1. Mo<sub>2</sub>NbS<sub>8</sub>W (Pmm2, orthorhombic): vdW-DF-C09 DOS near E<sub>F</sub> (about ±0.4 eV) 0.243 states/eV per atom
2. Cl<sub>8</sub>NW<sub>2</sub> (P-1, triclinic), (001)-plane biaxial strain: +2%: PBE (remark: doubtful) DOS near E<sub>F</sub> (about ±0.4 eV) 0.414 states/eV per atom
3. Ba<sub>2</sub>H<sub>8</sub>HgSn (P4mm, tetragonal): PBE+D3(BJ) DOS near E<sub>F</sub> (about ±0.4 eV) 0.096 states/eV per atom
4. Hf<sub>2</sub>Se<sub>8</sub>SnV (P-3m1, trigonal), strained +4.5% in shear between [11-20] and [1-100]: PBE DOS near E<sub>F</sub> (about ±0.4 eV) 0.315 states/eV per atom, spin polarization around the Fermi energy 56.83 %, maximum local spin moment 1.330 μB
5. CdSe<sub>6</sub>Sn<sub>5</sub> (Cmm2, orthorhombic), -0.5% strain applied along the [010] axis: rVV10 DOS near E<sub>F</sub> (about ±0.4 eV) 0.179 states/eV per atom, elastic strain energy 0.118 meV per atom, axial stress under uniaxial loading (tensile positive) -0.231 GPa
6. RbOs2C6 (Fd-3m), on the lattice of RbOs2O6: r²SCAN+rVV10 (remark: doubtful: the cell isn't fully relaxed) DOS near E<sub>F</sub> (about ±0.4 eV) 0.695 states/eV per atom, maximum local spin moment 0.000 μB
7. MgO<sub>8</sub>Ti<sub>4</sub> (R-3m, rhombohedral), (0001)-plane biaxial strain: +1.6%: PBEsol DOS near E<sub>F</sub> (about ±0.4 eV) 0.330 states/eV per atom, elastic strain energy 5.347 meV per atom, ⟨σ<sub>∥</sub>⟩ (tension positive) 5.034 GPa
8. MoTe<sub>4</sub>Ti (Pmn2<sub>1</sub>, orthorhombic): LDA (VWN) DOS near E<sub>F</sub> (about ±0.4 eV) 0.573 states/eV per atom
9. CrFeNi<sub>2</sub> (Pmmm, orthorhombic), (001)-plane biaxial strain: +1.6%: AM05 DOS near E<sub>F</sub> (about ±0.4 eV) 1.131 states/eV per atom, maximum local spin moment 2.494 μB
10. AlAs<sub>2</sub>B (Cm, monoclinic): PBE DOS near E<sub>F</sub> (about ±0.4 eV) 0.154 states/eV per atom
11. W2MoS9 (Cmmm), at 3 GPa: GFN1-xTB (tight binding) DOS near E<sub>F</sub> (about ±0.4 eV) 0.299 states/eV per atom
12. Mo<sub>2</sub>Se<sub>3</sub>Te<sub>5</sub>W<sub>2</sub> (Pm, monoclinic), +1.5% (001) biaxial strain, out-of-plane dimension fixed: PBE+D3(BJ) DOS near E<sub>F</sub> (about ±0.4 eV) 0.317 states/eV per atom, elastic strain energy 6.311 meV per atom, ⟨σ<sub>∥</sub>⟩ (tension positive) 2.850 GPa
13. PtNi3Ge4 (Pmc21), +4.5% uniaxial strain along [100]: PBEsol DOS near E<sub>F</sub> (about ±0.4 eV) 0.306 states/eV per atom
14. PdSe (P42/m): r2SCAN DOS near E<sub>F</sub> (about ±0.4 eV) 0.144 states/eV per atom
15. Ag<sub>3</sub>Al<sub>4</sub>Cu<sub>3</sub>La<sub>2</sub> (Amm2, orthorhombic), +0.8% strain applied along the [010] axis: PBE DOS near E<sub>F</sub> (about ±0.4 eV) 0.458 states/eV per atom, elastic strain energy 0.403 meV per atom, axial stress under uniaxial loading (tensile positive) 0.790 GPa
16. thiospinel Co<sub>2</sub>FeS<sub>4</sub>: WC DOS near E<sub>F</sub> (about ±0.4 eV) 0.668 states/eV per atom
17. GeSi5C5Sn (Cm), +2.4% shear strain between [100] and [010]: PBEsol DOS near E<sub>F</sub> (about ±0.4 eV) 0.094 states/eV per atom, elastic strain energy 1.953 meV per atom, shear stress 2.132 GPa
18. FeNiO<sub>4</sub>Zn (Imma, orthorhombic): PBE DOS near E<sub>F</sub> (about ±0.4 eV) 0.441 states/eV per atom, maximum local spin moment 1.298 μB
19. Ni2AuIn3 (Cccm): r2SCAN DOS near E<sub>F</sub> (about ±0.4 eV) 0.421 states/eV per atom
20. In5AlBi6 (P-4m2, #115): r2SCAN (remark: doubtful) DOS near E<sub>F</sub> (about ±0.4 eV) 0.213 states/eV per atom
21. SnGeBi4Te8 (C2/m): PBEsol DOS near E<sub>F</sub> (about ±0.4 eV) 0.448 states/eV per atom
22. WNb2ReS8 (Pmm2, #25): optB88-vdW DOS near E<sub>F</sub> (about ±0.4 eV) 0.272 states/eV per atom
23. pentaniobium trisilicide (P6<sub>3</sub>/mcm, hexagonal), at a pressure of 6 GPa: PBE DOS near E<sub>F</sub> (about ±0.4 eV) 0.685 states/eV per atom
24. AlC<sub>4</sub>SiTi<sub>6</sub> (P-6m2, hexagonal): PBEsol DOS near E<sub>F</sub> (about ±0.4 eV) 0.305 states/eV per atom